CaAgCl6 in R-3m, rhombohedral
functional: r²SCAN
formation energy: -1.1 eV atom⁻¹

YZrFeGe2 in C2/m, monoclinic
functional: MACE-MPA-0 (machine-learned potential)
formation energy: -0.6 eV atom⁻¹

KCN in Pmmn
functional: RPA@r²SCAN
remark: doubtful: it includes the strain energy of another functional's geometry
formation energy: -0.4 eV atom⁻¹
experiment: KCN (Fm-3m): formation enthalpy -112.5 kJ/mol (298 K)

Mg3Zn3Se5Te in P3m1
functional: GGA-PBEsol
formation energy: -0.9 eV atom⁻¹

Mn2NiAl3 in P4/mmm, tetragonal
functional: GGA-PBEsol
formation energy: -0.4 eV atom⁻¹

GeSn2S4Se2 in C2/m
functional: r²SCAN+D3(BJ)
formation energy: -0.4 eV atom⁻¹

Cu2AgInTiSe4 in P-42m, tetragonal
functional: vdW-DF-cx
remark: doubtful: it includes the strain energy of another functional's geometry
formation energy: -0.4 eV atom⁻¹

Zr4NiPdGe2Si2 in Cm, monoclinic
functional: PET-OMat-S (machine-learned potential)
formation energy: -0.9 eV atom⁻¹

NbTaGe in P4/nmm
functional: DFT-LDA
remark: doubtful: it includes the strain energy of another functional's geometry
formation energy: -0.3 eV atom⁻¹

Co4AgPd in P4/mmm
functional: r²SCAN
formation energy: 0.2 eV atom⁻¹

WTa5Al2 in P-4m2, tetragonal
functional: BEEF-vdW
remark: doubtful: it includes the strain energy of another functional's geometry
formation energy: -0.1 eV atom⁻¹

LiGaSe2 (lithium selenogallate) in Pccm, orthorhombic
functional: PET-OMat-S (machine-learned potential)
remark: doubtful: it includes the strain energy of another functional's geometry
formation energy: -0.8 eV atom⁻¹

MgZrS2 in P63/mmc
functional: SOGGA11
formation energy: -1.6 eV atom⁻¹

Pb3In2O6 in I4/mmm, tetragonal
functional: GGA-PBEsol
formation energy: -1.2 eV atom⁻¹

YAg2Pb2 in I4/mmm, tetragonal
functional: DFT-LDA
remark: doubtful: it includes the strain energy of another functional's geometry
formation energy: -0.1 eV atom⁻¹

VNi7 in P-6m2
functional: r²SCAN
formation energy: 0.0 eV atom⁻¹

Cr2VNb2N5 in P1, triclinic, P1 site ordering
functional: MACE-MPA-0 (machine-learned potential)
formation energy: -0.8 eV atom⁻¹

HfSnTe4 in Cmc21, orthorhombic
functional: rev-vdW-DF2
formation energy: -0.5 eV atom⁻¹

HfSi (hafnium monosilicide) in P63/mmc, hexagonal
functional: RPA@r²SCAN
formation energy: -0.1 eV atom⁻¹
experiment: HfSi (Pnma): formation enthalpy -142 kJ/mol (298 K)

CsZnP in P-6m2
functional: optB88-vdW
formation energy: -0.6 eV atom⁻¹

211 MAX phase Ta2AlC
functional: MACE-MPA-0 (machine-learned potential)
formation energy: -0.6 eV atom⁻¹

MnPtCoAl in F-43m
functional: HSE
formation energy: -0.8 eV atom⁻¹

Mo4Ir in I4/m, tetragonal
functional: GGA-PBEsol
formation energy: 0.1 eV atom⁻¹

Sc2NbB6 in P6/mmm, hexagonal
functional: SCAN+rVV10
formation energy: -0.9 eV atom⁻¹

K3ClBr2 in P-3m1, trigonal
functional: r²SCAN
formation energy: -2.1 eV atom⁻¹

Pd7Ge4 in Imm2, orthorhombic
functional: r²SCAN
formation energy: -0.4 eV atom⁻¹

LaAg7O12 in Im-3, cubic
functional: WC
remark: doubtful: it includes the strain energy of another functional's geometry
formation energy: -0.6 eV atom⁻¹

Ta3Nb4Ir6 in R-3m, rhombohedral
functional: GGA-PBEsol
formation energy: -0.5 eV atom⁻¹

Au2InSn in Cm, monoclinic
functional: BEEF-vdW
remark: doubtful: it includes the strain energy of another functional's geometry
formation energy: -0.1 eV atom⁻¹

CoPd2NiSi4 in Pm, monoclinic
functional: GGA-PBEsol
formation energy: -0.6 eV atom⁻¹

ZrAl5C4 in P3m1, trigonal
functional: r²SCAN
formation energy: 0.0 eV atom⁻¹

Hf4Ni4BiSb3 in Fmm2, orthorhombic
functional: r²SCAN+rVV10
remark: doubtful: it includes the strain energy of another functional's geometry
formation energy: -0.4 eV atom⁻¹